DFT results

Formula; Space group; System; Method; Remark; Result
ZrCaGeO₅; P-1, No. 2; Nb_Zr defect, lattice site 1a (0 0 0), growth environment most favourable for its incorporation; r2SCAN with HSE06 band edges; -; "formation energy with Fermi level at valence band top (charge +1) -3.42 eV; formation energy with Fermi level at valence band top (charge 0) 0.77 eV; formation energy with Fermi level at valence band top (charge -2) 10.52 eV; formation energy with Fermi level at valence band top (charge -3) 15.53 eV"
fergusonite LuNbO4; C2/c; Ni on Nb's site, in the growth that favours it most; r2SCAN with HSE06 band edges; further charges may be stable; formation energy with Fermi level at valence band top (charge -3) 10.07 eV
Nb₂Mg₃O₈; Cmce, No. 64; Ti_Nb defect, at the chemical potential limit most favorable to the defect; r2SCAN with HSE06 band edges; -; "formation energy with Fermi level at valence band top (charge +2) 0.71 eV; formation energy with Fermi level at valence band top (charge 0) 1.60 eV; formation energy with Fermi level at valence band top (charge -1) 3.34 eV"
ferroelectric orthorhombic hafnium oxide; -; V_Hf defect, at the chemical potential limit most favorable to the defect; r2SCAN with HSE06 band edges; -; formation energy with Fermi level at valence band top (charge +3) 4.18 eV
zinc-blende silicon carbide; -; Nb_Si defect, at the chemical potential limit most favorable to the defect; r2SCAN with HSE06 band edges; further charges may be stable; "formation energy with Fermi level at valence band top (charge +1) 1.76 eV; formation energy with Fermi level at valence band top (charge 0) 3.84 eV; formation energy with Fermi level at valence band top (charge -1) 7.01 eV"
TiCaTeO₆; P312, No. 149; Nb_Ti defect, at the chemical potential limit most favorable to the defect; r2SCAN with HSE06 band edges; -; "formation energy with Fermi level at valence band top (charge +1) -2.14 eV; formation energy with Fermi level at valence band top (charge -1) 5.15 eV"
ZnGeAsP; Cc, No. 9; Mn_Zn defect, at the chemical potential limit most favorable to the defect; r2SCAN with HSE06 band edges; further charges may be stable; "formation energy with Fermi level at valence band top (charge +1) 0.59 eV; formation energy with Fermi level at valence band top (charge 0) 0.43 eV"
delta-tungsten trioxide; -; Co_W defect, 2i site, fractional coordinates 0.25, 0.53, 0.72, growth regime where this defect forms most readily; r2SCAN with HSE06 band edges; -; "formation energy with Fermi level at valence band top (charge +2) 2.01 eV; formation energy with Fermi level at valence band top (charge 0) 4.34 eV; formation energy with Fermi level at valence band top (charge -1) 6.25 eV; formation energy with Fermi level at valence band top (charge -2) 7.78 eV"
scheelite-type ScVO4; I41/a; Mo on V's site, in the growth that favours it most; r2SCAN with HSE06 band edges; -; "formation energy with Fermi level at valence band top (charge +1) -2.71 eV; formation energy with Fermi level at valence band top (charge 0) 0.45 eV"
K2Na4Be2O5; P42/mnm; Gd on Na's site, site 4e at 0 0 0.23, in the growth that favours it most; r2SCAN with HSE06 band edges; further charges may be stable; formation energy with Fermi level at valence band top (charge +2) -3.82 eV
cubic indium nitride; -; Mn_In defect, μi fixed by the host's decomposition phases; r2SCAN with HSE06 band edges; further charges may be stable; formation energy with Fermi level at valence band top (charge +2) -0.44 eV
double perovskite PtZnLa₂O₆; -; Al_Zn defect, at the chemical potential limit most favorable to the defect; r2SCAN with HSE06 band edges; -; formation energy with Fermi level at valence band top (charge +1) -0.70 eV
α-NbO2; I41/a; F on O's site, site 16f at 0.12 0.02 0.75, in the growth that favours it most; r2SCAN with HSE06 band edges; "further charges may be stable; The perfect crystal gains by a distortion that a defect or a carrier set off in another calculation, so it is probably unstable at 0 K, and these numbers are for the undistorted form"; formation energy with Fermi level at valence band top (charge +1) -0.63 eV
aragonite-type barium carbonate; -; La_Ba defect, at the chemical potential limit most favorable to the defect; r2SCAN with HSE06 band edges; further charges may be stable; formation energy with Fermi level at valence band top (charge +1) -2.93 eV
MoIn₂O₆; P4₂/mnm, No. 136; Nb_Mo defect, at the chemical potential limit most favorable to the defect; r2SCAN with HSE06 band edges; -; "formation energy with Fermi level at valence band top (charge 0) 1.39 eV; formation energy with Fermi level at valence band top (charge -1) 2.19 eV"
In₂Sc₄O₉; P-3c1, No. 165; Cl_O defect, 6f site at (0.31, 0, 0.25), at the chemical potential limit giving the lowest defect formation energy; r2SCAN with HSE06 band edges; -; formation energy with Fermi level at valence band top (charge +1) -1.20 eV